the [Sn(C$_{2}$H$_{4}$NO$_{2}$)$_{2}$(OH)$_{2}$] species in an aqueous medium (octahedral, singlet, ligand bound by 2 amine N and 2 carboxyl O; ligand, in any protonation state: glycinate) was studied in B3LYP-D4/C-PCM with 12 explicit outer waters, where its average Sn–O bond distance for coordinated carboxy groups equals 2.157 Å, its average Sn–N(amino) bond distance equals 2.197 Å, its average Sn–OH bond length equals 2.026 Å, its H-bond count with outer waters (solute as donor) equals 5 and its count of accepted hydrogen bonds from outer-sphere water equals 6.